Calculations on the product complex of the gas-phase ligand exchange Co(tmeda)Cl2 + AlI3 → Co(tmeda)ClI + AlClI2 (quartet; tmeda: tetramethylethylenediamine) with ωB97X-D3(BJ) yield an entropy minus the summed entropies of the isolated reactants, all at 1 bar and 298 K of -193.1 J/(mol K), a Cl–Al bond length (additional bond between the reactants) of 2.19 Å, a MBO(Cl–Al) for the additional bond between reactants 1 and 2 of 0.85, a Hirshfeld group charge Q of the atoms originating from the first reactant of 0.41 e and an excess of spin-up over spin-down electrons on the first reactant's atoms of 2.87.
With ωB97X-D3(BJ), we obtain for the product complex of the gas-phase ligand exchange Hf(N(CH3)2)4 + Al(CH3)2Cl → Hf(N(CH3)2)3Cl + Al(N(CH3)2)(CH3)2 (singlet) an entropy minus the summed entropies of the isolated reactants, all at 1 bar and 298 K of -247.1 J/(mol K), a N–Al bond length (additional bond between the reactants) of 1.94 Å, a MBO(N–Al) for the additional bond between reactants 1 and 2 of 0.55 and a Hirshfeld group charge Q of the atoms originating from the first reactant of 0.29 e.
Calculations on the reactant complex of the gas-phase oxidative addition RhCp(CO) + HF → RhHCpF(CO) (singlet) with ωB97X-D3(BJ) yield an entropy minus the summed entropies of the isolated reactants, all at 1 bar and 298 K of -116.7 J/(mol K) and a Hirshfeld group charge Q of the atoms originating from the first reactant of -0.12 e.
Calculations on the gas-phase adduct of Ta(OH)2F3 with H2O preceding protonolysis to Ta(OH)3F2 and HF (singlet) with ωB97X-D3(BJ) yield an entropy minus the summed entropies of the isolated reactants, all at 1 bar and 298 K of -138.8 J/(mol K) and a Hirshfeld group charge Q of the atoms originating from the first reactant of -0.24 e.
Calculations on a ligand-transfer intermediate in the gas-phase reaction Ti(CH3)Cl3 + Zn(C2H5)2 → Ti(C2H5)Cl3 + Zn(C2H5)(CH3) (singlet, whose only reacting bonds are the old Ti-C and the new Ti-C, off the path) with ωB97X-D3(BJ) yield an entropy minus the summed entropies of the isolated reactants, all at 1 bar and 298 K of -162.4 J/(mol K), a r(Cl-Zn) for the shorter additional inter-reactant bond of 2.29 Å, a bond order (Mayer) of the shorter extra chlorine–zinc bond joining the two reactants of 0.55, a d(Cl–Zn) of the longer extra bond linking the two reactants of 2.32 Å, a Cl-Zn Mayer bond index for the longer of the additional bonds between the reactant fragments of 0.51 and a Hirshfeld group charge Q of the atoms originating from the first reactant of -0.20 e.
Calculations on the reactant complex of the gas-phase ligand exchange MoH2(EtCp)2 + AlH3 → MoH3(EtCp) + AlH2(EtCp) (singlet) with ωB97X-D3(BJ) yield an entropy minus the summed entropies of the isolated reactants, all at 1 bar and 298 K of -156.7 J/(mol K), a Mo–Al bond length (additional bond between the reactants) of 2.88 Å, a MBO(Mo–Al) for the additional bond between reactants 1 and 2 of 0.41, a r(H-Al) for the shorter additional inter-reactant bond of 1.95 Å, a bond order (Mayer) of the shorter extra hydrogen–aluminum bond joining the two reactants of 0.19 and a d(H–Al) of the longer extra bond linking the two reactants of 2.11 Å.
Calculations on the gas-phase adduct of Nb(OH)2Cl3 with H2O preceding protonolysis to Nb(OH)3Cl2 and HCl (singlet) with ωB97X-D3(BJ) yield an entropy minus the summed entropies of the isolated reactants, all at 1 bar and 298 K of -128.6 J/(mol K) and a Hirshfeld group charge Q of the atoms originating from the first reactant of -0.17 e.
With ωB97X-D3(BJ), we obtain for the reactant complex of the gas-phase ligand exchange AlF3 + BBr3 → AlBrF2 + BBr2F (singlet) an entropy minus the summed entropies of the isolated reactants, all at 1 bar and 298 K of -141.3 J/(mol K) and a Hirshfeld group charge Q of the atoms originating from the first reactant of -0.34 e.
With ωB97X-D3(BJ), we obtain for the product complex of the gas-phase ligand exchange AlHCl2 + SiH4 → AlH2Cl + SiH3Cl (singlet) an entropy minus the summed entropies of the isolated reactants, all at 1 bar and 298 K of -124.5 J/(mol K) and a Hirshfeld group charge Q of the atoms originating from the first reactant of -0.04 e.
Calculations on the reactant complex of the gas-phase abstraction Ir(cod)Cp + OH → Ir(cyclo[CH2CH2CHCHCH2CHCHCH])Cp + H2O (doublet; cod: 1,5-cyclooctadiene) with ωB97X-D3(BJ) yield an entropy minus the summed entropies of the isolated reactants, all at 1 bar and 298 K of -137.6 J/(mol K), an Ir–O bond length (additional bond between the reactants) of 2.22 Å, a MBO(Ir–O) for the additional bond between reactants 1 and 2 of 0.69, a Hirshfeld group charge Q of the atoms originating from the first reactant of 0.33 e and an excess of spin-up over spin-down electrons on the first reactant's atoms of 0.77.
Calculations on the prereaction adduct in the vapor-phase silylation InF3 + SiH2Cl2 → In(SiHCl2)F2 + HF (singlet) with ωB97X-D3(BJ) yield an entropy minus the summed entropies of the isolated reactants, all at 1 bar and 298 K of -146.8 J/(mol K), an In–Cl bond length (additional bond between the reactants) of 2.56 Å, a MBO(In–Cl) for the additional bond between reactants 1 and 2 of 0.39, a F–Si bond length (additional bond between the reactants) of 2.43 Å, a MBO(F–Si) for the additional bond between reactants 1 and 2 of 0.16 and a Hirshfeld group charge Q of the atoms originating from the first reactant of -0.17 e.
Calculations on the gas-phase adduct of Al(C2H5)2(CH3O) with CH3OH preceding protonolysis to Al(C2H5)(CH3O)2 and C2H6 (singlet) with ωB97X-D3(BJ) yield an entropy minus the summed entropies of the isolated reactants, all at 1 bar and 298 K of -164.8 J/(mol K) and a Hirshfeld group charge Q of the atoms originating from the first reactant of -0.26 e.
With ωB97X-D3(BJ), we obtain for the product complex of the gas-phase reaction Al(CH3CH(CH3)O)(CH3)2 + Si(NH2)(OSiH3)3 → Al(CH3CH(CH3)O)(CH3)(NH2) + Si(CH3)(OSiH3)3 (singlet; second reactant: a molecular model of an amino group on oxide; surface modeled: silicon oxynitride) an entropy minus the summed entropies of the isolated reactants, all at 1 bar and 298 K of -253.9 J/(mol K), an Al–O bond length (additional bond between the reactants) of 1.88 Å, a MBO(Al–O) for the additional bond between reactants 1 and 2 of 0.58, an O–Si bond length (additional bond between the reactants) of 1.94 Å, a MBO(O–Si) for the additional bond between reactants 1 and 2 of 0.55 and a Hirshfeld group charge Q of the atoms originating from the first reactant of 0.23 e.
With ωB97X-D3(BJ), we obtain for the reactant complex of the gas-phase ligand exchange Mo((CH3)3CN)2(N(CH3)2)2 + SiH2Cl2 → MoH((CH3)3CN)2(N(CH3)2) + SiHCl2N(CH3)2 (singlet) an entropy minus the summed entropies of the isolated reactants, all at 1 bar and 298 K of -215.7 J/(mol K), a Mo–Cl bond length (additional bond between the reactants) of 3.07 Å, a MBO(Mo–Cl) for the additional bond between reactants 1 and 2 of 0.25 and a Hirshfeld group charge Q of the atoms originating from the first reactant of 0.29 e.
With ωB97X-D3(BJ), we obtain for the gas-phase adduct of SiCl3OH with H2O preceding protonolysis to SiCl2(OH)2 and HCl (singlet) an entropy minus the summed entropies of the isolated reactants, all at 1 bar and 298 K of -125.7 J/(mol K) and a Hirshfeld group charge Q of the atoms originating from the first reactant of -0.11 e.
With ωB97X-D3(BJ), we obtain for the reactant complex of the gas-phase protolysis Pt(CH3O)(CH3)2Cp + CH3OH → Pt(CH3O)2(CH3)Cp + CH4 (singlet) an entropy minus the summed entropies of the isolated reactants, all at 1 bar and 298 K of -149.0 J/(mol K) and a Hirshfeld group charge Q of the atoms originating from the first reactant of 0.11 e.
Calculations on a reaction intermediate of Ru(CO)3 + GeH4 → RuH(GeH3)(CO)3 (oxidative addition, gas phase) (singlet, with both the old and the new bonds) with ωB97X-D3(BJ) (ωB97X-V for some structures) yield an entropy minus the summed entropies of the isolated reactants, all at 1 bar and 298 K of -152.8 J/(mol K).
Calculations on the reactant complex of the gas-phase oxidative addition Rh(C2H4)Cp + H2S → RhH(C2H4)Cp(SH) (singlet) with ωB97X-D3(BJ) yield an entropy minus the summed entropies of the isolated reactants, all at 1 bar and 298 K of -157.4 J/(mol K) and a Hirshfeld group charge Q of the atoms originating from the first reactant of -0.14 e.
With ωB97X-D3(BJ), we obtain for the product complex of the gas-phase protolysis Ti(CH3CH(CH3)O)4 + HI → Ti(CH3CH(CH3)O)3I + CH3CH(CH3)OH (singlet) an entropy minus the summed entropies of the isolated reactants, all at 1 bar and 298 K of -155.9 J/(mol K) and a Hirshfeld group charge Q of the atoms originating from the first reactant of 0.10 e.
With ωB97X-D3(BJ), we obtain for an intermediate of the gas-phase ligand exchange Pt(acac)2 + SiH(CH3)3 → PtH(acac) + Si(CH3)3(OC(CH3)(CHC(CH3)(O))) (singlet, whose only reacting bonds are the old Pt-O and the new Pt-H; acac: acetylacetonate) an entropy minus the summed entropies of the isolated reactants, all at 1 bar and 298 K of -154.7 J/(mol K), a Pt–Si bond length (additional bond between the reactants) of 2.31 Å, a MBO(Pt–Si) for the additional bond between reactants 1 and 2 of 0.92 and a Hirshfeld group charge Q of the atoms originating from the first reactant of 0.06 e.
With ωB97X-D3(BJ), we obtain for the reactant complex of the gas-phase protolysis MoH2(EtCp)2 + HCl → MoH(EtCp)2Cl + H2 (singlet) an entropy minus the summed entropies of the isolated reactants, all at 1 bar and 298 K of -137.3 J/(mol K) and a Hirshfeld group charge Q of the atoms originating from the first reactant of 0.09 e.
Calculations on the product complex of the gas-phase abstraction Ru(PhEt)(chd) + F → Ru(cyclo[CH2CHCHCHCHCH])(PhEt) + HF (doublet; PhEt: ethylbenzene, chd: 1,3-cyclohexadiene) with ωB97X-D3(BJ) yield an entropy minus the summed entropies of the isolated reactants, all at 1 bar and 298 K of -95.8 J/(mol K), a Hirshfeld group charge Q of the atoms originating from the first reactant of 0.23 e and an excess of spin-up over spin-down electrons on the first reactant's atoms of 1.00.
With ωB97X-D3(BJ), we obtain for a reaction intermediate of Pt(CH3)2 + PH3 → PtH(CH3)2(PH2) (oxidative addition, gas phase) (singlet, with both the old and the new bonds) an entropy minus the summed entropies of the isolated reactants, all at 1 bar and 298 K of -147.0 J/(mol K) and a Hirshfeld group charge Q of the atoms originating from the first reactant of -0.07 e.
With ωB97X-D3(BJ), we obtain for the product-side complex on the gas-phase ligand-exchange pathway from WOF4 + SiH(CH3)3 to WH(O)F3 + SiF(CH3)3 (singlet) an entropy minus the summed entropies of the isolated reactants, all at 1 bar and 298 K of -142.8 J/(mol K) and a Hirshfeld group charge Q of the atoms originating from the first reactant of -0.19 e.